Computed values

crystal	case	functional	remark	ΔH$_{sub}$(298 K) [kJ/mol]
solid Co(C7H10N2)2(C8H5F3NO)2 (C7H10N2 has SMILES CN(C)c1ccncc1, C8H5F3NO has SMILES [O-]C(=Cc1ccccn1)C(F)(F)F)	crystalline molecular solid, P$\bar{1}$ symmetry, primitive-cell Z = 1	PBE0-D4//rev-vdW-DF2	the same calculation in rev-vdW-DF2 missed its lab check on differences between like compounds; a free molecule has an imaginary mode	202.4